DFT results

amorphous Al$_{2}$O$_{3}$ with 7.2 OH/nm², reaction Mo(CO)6 → Mo(CO)5* + CO at a full inhibitor layer of bis(dimethylamino)dimethylsilane (bound by SiMe2(NMe2)2 + H* → SiC4H12N* + C2H7N; 1.8 per nm²), 1.11 nm² cell, gas at 10 Pa
functional: transition-state theory on r2SCAN+rVV10
remark: not checked against measurements; one patch of a glass that a learned potential made; the slab has a lower form; with estimated vibrations
base-10 logarithm of the per-site net rate in s⁻¹ at 150 °C, assuming no competing reactions: -13.5
base-10 logarithm of the per-site net rate in s⁻¹ at 250 °C, assuming no competing reactions: -11.1
base-10 logarithm of the per-site net rate in s⁻¹ at 350 °C, assuming no competing reactions: -9.4

an isolated pair of neutral Kr and Ta atoms, lowest electronic state found, head-on collision, by centre-of-mass energy
functional: scalar-relativistic CCSD(T)
remark: not checked against measurements
minimum approach distance at an energy of 300 eV: 0.929 angstrom
minimum approach distance at an energy of 1000 eV: 0.683 angstrom

SiN(CH$_{3}$)$_{2}$ on a tetragonal MoSi$_{2}$(110) surface terminated by both Mo and Si atoms
functional: optB88-vdW//rev-vdW-DF2
remark: the same calculation in rev-vdW-DF2 missed its lab check
formation energy with CH$_{4}$(g), NH$_{3}$(g), SiH$_{4}$(g) and H$_{2}$(g) as reference species: 0.55 eV

aqueous conversion of [MnF5]²⁻ (square pyramidal, quintet) to [MnF5(H2O)]²⁻ (octahedral, quintet), balanced by liquid water
functional: LC-ωPBE-D3(BJ)/SMD//B3LYP-D4 with no outer waters
remark: not checked against measurements
standard-state Gibbs free energy change (25 °C): 12.0 kJ mol⁻¹

amorphous SiO$_{2}$ with 4.1 OH/nm², band of the rock of CH3 bonded to Si (the highest in wavenumber of 3 such; 3 modes per cell) at the reacting site after the step O-H* + SiMe3(OEt) → O-SiMe3* + EtOH, 1.5 nm² cell
functional: PBEsol
remark: such values missed their lab check in r2SCAN+rVV10; one small patch, and a learned potential made the glass; the product may have lower forms
intensity-weighted harmonic frequency ΣI_iω_i/ΣI_i: 836 1/cm

gas-phase reaction YF3 + H2O → YF2(OH) + HF
functional: r2SCAN-D4//PBE0-D3(BJ)
remark: not checked against measurements
enthalpy of reaction at 298 K: 57.6 kJ mol⁻¹

Al(CH$_{3}$)$_{3}$* dissociation to Al(CH$_{3}$)$_{2}$* + CH$_{3}$* on CH$_{3}$-precovered Rh(111) (7.0 CH$_{3}$ nm⁻²), 1.01 nm² cell
functional: harmonic transition-state theory on RPBE//rev-vdW-DF2
remark: the saddle has no imaginary mode on a rigid slab; the saddle is mainly another motion than the bond's breaking; may be too fast, as any rise to the separated fragments isn't counted; the reactant is unbound in this method, so this means little
log10(k$_{1}$/s⁻¹), forward step, T = 200 °C: -13.3
log10(k$_{1}$/s⁻¹), forward step, T = 300 °C: -9.3
log10(k$_{1}$/s⁻¹), forward step, T = 400 °C: -6.6

the gas-phase protolysis Ta((CH3)3CN)(N(CH3)2)3 + HCl → Ta((CH3)3CN)(N(CH3)2)2Cl + HN(CH3)2
functional: PW6B95-D3(BJ)//ωB97X-D3(BJ)
remark: the same calculation in ωB97M-V missed its lab check on transition metals' reaction enthalpies
ΔH$_{rxn}$ at 298 K: -93.9 kJ mol⁻¹

BaMg2Si2 (I4/mmm), r2SCAN structure
functional: r2SCAN+SOC + Boltzmann transport with a constant mean free path
remark: the same calculation in r2SCAN missed its lab check
ordinary R$_{H}$ (B ∥ a, B → 0, 295 K): 22.0 ×10⁻¹⁰ m³/C
low-field ordinary Hall coeff. (295 K, B ∥ c, n-type negative): -18.3 ×10⁻¹⁰ m³/C
directionally averaged low-field Hall coefficient R$_{0}$ at T = 295 K: 8.59 ×10⁻¹⁰ m³/C

polar orthorhombic (Pca21) HfO$_{2}$ with La on 12.5% of the cation sites and F on 6.25% of the anion sites, stress-free, one quasi-random Hf28La4O60F4 cell, uniform polarization reversal with the polar and spacer layers swapping roles
functional: r²SCAN
remark: not checked against measurements
energy difference between the reversed and initial states at fixed dopant positions: 66.8 meV per formula unit
ferroelectric polarization P$_{s}$ along c, half of the total reversal 2P_s: 41.9 μC cm⁻²

O vacancy near the interface of a-Al$_{2}$O$_{3}$ on In$_{2}$O$_{3}$(001) in the bixbyite (Ia-3) structure, 5.1 Å into the amorphous Al2O3 from interface 2, total charge 0, reaction: the O vacancy + H2 → 2 H on its cations
functional: HSE06
remark: one path at one site in one model; not checked against measurements
formation energy of the final state from the neutral site and gas-phase H$_{2}$: -0.92 eV

the gas-phase dissociative ionization e⁻ + SnH2Cl2 → SnHCl2⁺ + H + 2 e⁻
functional: PBE0-D3(BJ)//ωB97X-D3(BJ)
remark: not checked against measurements
reaction threshold energy from thermochemistry at 0 K: 11.14 eV